Simulation summary

DFT (LDA) gives tetragonal PtNiSi<sub>4</sub> [P4/mmm, tetragonal] a density of states within about 0.4 eV of the Fermi energy of 0.298 states/eV per atom.
DFT-PBEsol gives monoclinic Cu<sub>2</sub>Ni<sub>7</sub>La<sub>3</sub> [C2/m, monoclinic] (remark: doubtful: it relaxed to a cell whose proportions differ from the given one's by over 8%) a density of states within about 0.4 eV of the Fermi energy of 0.653 states/eV per atom, a Voigt–Reuss–Hill shear modulus of 40.10 GPa, a Young's modulus (Voigt–Reuss–Hill average) of 108.9 GPa, an elastic modulus C<sub>11</sub> of 187.5 GPa, an elastic modulus C<sub>12</sub> of 108.9 GPa and an elastic modulus C<sub>13</sub> of 88.28 GPa.
DFT (LDA) gives a neutral strontium vacancy in cubic In<sub>5</sub>Sr [F-43m, cubic] (24-atom cell) (remark: doubtful) a density of states within about 0.4 eV of the Fermi energy of 0.498 states/eV per atom.
r2SCAN+rVV10 predicts that Ca3Ni3Ga8 [P-1] has a density of states within about 0.4 eV of the Fermi energy of 0.324 states/eV per atom.
r2SCAN+SOC predicts that a vanadium dopant on a tantalum site in hexagonal TaTi<sub>5</sub> [P-62m, hexagonal] (1 in 6) has a density of states within about 0.4 eV of the Fermi energy of 1.322 states/eV per atom.
DFT-r2SCAN gives neutral antisite iridium on the magnesium sublattice in tetragonal InIr<sub>2</sub>Mg [P4/mmm, tetragonal] (32-atom cell) a density of states within about 0.4 eV of the Fermi energy of 0.375 states/eV per atom.
MS-PBEl gives orthorhombic Cu<sub>2</sub>Ti [Cmcm, orthorhombic] a density of states within about 0.4 eV of the Fermi energy of 0.543 states/eV per atom.
DFT-HSE06 gives a neutral Cu-on-U antisite in CsUCuSe3 [Cmcm] (36-atom cell) a density of states within about 0.4 eV of the Fermi energy of 0.032 states/eV per atom, a near-E<sub>F</sub> spin polarization of 82.89 %, a net spin magnetic moment per cell of 7 μB and a maximum spin magnetic moment on a single atom of 1.894 μB.
MVS gives a neutral carbon vacancy (next to 6 W) in trigonal W<sub>3</sub>Ta<sub>3</sub>C<sub>2</sub>N<sub>4</sub> [P3m1, trigonal] (48-atom cell) a density of states within about 0.4 eV of the Fermi energy of 0.168 states/eV per atom.
r2SCAN+SOC gives a neutral In interstitial in La2Pd3InSn4 [P-4m2] (30-atom cell) a density of states within about 0.4 eV of the Fermi energy of 0.397 states/eV per atom.
vdW-DF-cx gives hexagonal W<sub>4</sub>TaZr [P6<sub>3</sub>mc, hexagonal] a density of states within about 0.4 eV of the Fermi energy of 0.627 states/eV per atom.
DFT-PBEsol gives a magnesium dopant on a titanium site in tetragonal Ti<sub>2</sub>C (dititanium carbide) [I4<sub>1</sub>/amd, tetragonal] (1 in 16) a density of states within about 0.4 eV of the Fermi energy of 0.589 states/eV per atom.
DFT-PBEsol gives rhombohedral La<sub>2</sub>AsBi [R-3m, rhombohedral] (remark: doubtful: the average over energy may be far from the value at the Fermi level itself, and can even change the other way) a density of states within about 0.4 eV of the Fermi energy of 0.242 states/eV per atom.
DFT-r2SCAN predicts that a cadmium dopant on a platinum site in hexagonal Pt<sub>2</sub>B [P6<sub>3</sub>/mmc, hexagonal] (1 in 16) has a density of states within about 0.4 eV of the Fermi energy of 0.398 states/eV per atom.
DFT-HSE06 predicts that a lead dopant on an aluminum site (next to 6 Al, 2 Pt and 6 Rh) in monoclinic Al<sub>6</sub>PtRh<sub>5</sub> [C2/m, monoclinic] (1 in 18) has a density of states within about 0.4 eV of the Fermi energy of 0.198 states/eV per atom.
TM predicts that a neutral Cu vacancy in Sc3Cu4Si4 [C2/m] (33-atom cell) has a density of states within about 0.4 eV of the Fermi energy of 0.316 states/eV per atom.
DFT-r2SCAN gives a tungsten dopant on a niobium site (6-fold site) in rhombohedral V<sub>2</sub>Nb<sub>2</sub>C<sub>3</sub> [R3m, rhombohedral] (1 in 8) a density of states within about 0.4 eV of the Fermi energy of 0.517 states/eV per atom.
DFT-HSE06 predicts that Hg substituting for Al (next to 3 Al and 5 Au) in Sr2Au5Al5 [Pmmm] (1 in 10) has a density of states within about 0.4 eV of the Fermi energy of 0.324 states/eV per atom.
BLYP predicts that an indium dopant on a gold site (next to 6 Au and 8 La) in tetragonal Au<sub>3</sub>La<sub>2</sub> [I4/mmm, tetragonal] (1 in 15) has a density of states within about 0.4 eV of the Fermi energy of 0.634 states/eV per atom.
DFT-PBEsol gives orthorhombic Pt<sub>3</sub>MnSr<sub>2</sub>Si<sub>4</sub> [C222, orthorhombic] a density of states within about 0.4 eV of the Fermi energy of 0.544 states/eV per atom, a near-E<sub>F</sub> spin polarization of -6.77 % and a maximum spin magnetic moment on a single atom of 2.760 μB.
DFT-HSE06 gives tetragonal Al<sub>9</sub>CuAgTi [P4mm, tetragonal] a density of states within about 0.4 eV of the Fermi energy of 0.328 states/eV per atom.
DFT-PBEsol predicts that a neutral Al vacancy (next to 8 Ag and 4 Al) in Ag4CuAl3 [P2/m] (32-atom cell) has a density of states within about 0.4 eV of the Fermi energy of 0.279 states/eV per atom.
AM05 predicts that orthorhombic Au<sub>5</sub>Sb<sub>3</sub> [Pmm2, orthorhombic] (remark: doubtful) has a density of states within about 0.4 eV of the Fermi energy of 0.349 states/eV per atom.
DFT-PBEsol predicts that a gold dopant on a cobalt site (next to 6 Co and 6 Ru) in rhombohedral Co<sub>2</sub>IrRu<sub>2</sub> [R3m, rhombohedral] (25% Au) has a density of states within about 0.4 eV of the Fermi energy of 1.257 states/eV per atom, a near-E<sub>F</sub> spin polarization of -6.67 % and a maximum spin magnetic moment on a single atom of 1.263 μB.